Calculated properties

A Zn atom (bonded to 4 O at 1.91 to 1.98 Å) in amorphous InGaZnO4 (cooled at 3 K/ps) (defect-free, quenched sample 8) was studied in LAK on r²SCAN geometries (remark: such values missed their lab check; a learned potential made the glass), where its C_Q (e²qQ/h) of ⁶⁷Zn equals 16.8 MHz.